PBEsol gives a neutral Ca interstitial in Ca4Mg3 (space group R-3) (28-atom cell, Ca-rich) a formation energy E<sub>f</sub> of 1.37 eV.

PET-OMat-S (machine-learned potential) predicts that In<sub>4</sub>AlN<sub>3</sub>P<sub>2</sub> (space group R3m) has an atomic volume of 18.6 Å³ per atom.

r2SCAN predicts that a neutral Ga-on-Te antisite in ZnInGaSe3Te (space group P1) (35-atom cell) has a total magnetic moment per cell of 1 μB and a maximum local spin moment of 0.155 μB.

BEEF-vdW gives Sc<sub>3</sub>GaO (space group Pmmm) a density of electronic states g(E) within roughly 0.4 eV on either side of the Fermi level of 0.601 states/eV per atom.

r2SCAN+D4 predicts that Ba<sub>4</sub>SbS<sub>2</sub> (space group Cmcm) has a density of electronic states g(E) within roughly 0.4 eV on either side of the Fermi level of 0.550 states/eV per atom.

SOGGA gives magnesium substituting for molybdenum (15-fold site) in pentamolybdenum trisilicide (space group C2/c) (on 1 of 20 sublattice sites) a substitution energy of 1.17 eV.

r2SCAN predicts that Bi3SbO6 (space group Pc) (remark: doubtful: it includes the strain energy of another functional's geometry) has an energy relative to the composition-weighted average of Bi<sub>2</sub>O<sub>3</sub> and Sb<sub>2</sub>O<sub>3</sub> in their P21/c forms of 4.326 meV/atom.

r2SCAN+rVV10 predicts that a sheet of TaMo3ReS10 (space group Cm) (2 layers) has a theoretical direct gap E<sub>g</sub>,dir of 0.662 eV.

PET-OMAD-S+D3(BJ) (machine-learned potential) gives ordered ZnS<sub>0.4</sub>Se<sub>0.2</sub>Te<sub>0.4</sub> (space group R3m) a G<sub>VRH</sub> of 26.54 GPa, an aggregate Young's modulus Y (VRH) of 69.99 GPa, a stiffness matrix element C11 of 99.97 GPa, a stiffness matrix element C12 of 49.10 GPa, a stiffness matrix element C13 of 39.87 GPa and a stiffness matrix element C33 of 122.2 GPa.

LDA predicts that a sheet of Zr2SSeTe2 (space group Pm) (4 layers) has a WF of 5.10 eV.

SCAN+rVV10 gives the (110) Pb<sub>2</sub>HgO<sub>2</sub>Cl<sub>2</sub> surface (space group C2/m) (11.0-Å-thick slab) a theoretical electronic band gap of 2.73 eV.

TASK predicts that Sc<sub>2</sub>SbSe (space group P-6m2) has a density of electronic states g(E) within roughly 0.4 eV on either side of the Fermi level of 0.416 states/eV per atom.

PBEsol predicts that the (11-20) YScCSe surface (space group P6<sub>3</sub>mc) (5.4-Å-thick slab) has an ionization energy of 3.71 eV.

PBEsol predicts that MnSb<sub>4</sub>Se<sub>7</sub> (space group C2/m) (remark: not the ground state) has a maximum local spin moment of 4.215 μB.

HISS gives Ti<sub>3</sub>RhZn<sub>2</sub> (space group P4mm) a density of electronic states g(E) within roughly 0.4 eV on either side of the Fermi level of 0.395 states/eV per atom.

HSE06 predicts that TiMnO4 (space group P21/c) has a theoretical largest energy gap near the Fermi level of 2.142 eV, a theoretical energy gap between occupied and unoccupied states of 2.142 eV and a maximum local spin moment of 2.702 μB.